CuCoIn₂Se₅ (I-42d, #122)
functional: r²SCAN+rVV10
cell volume per atom: 24.7 Å3/atom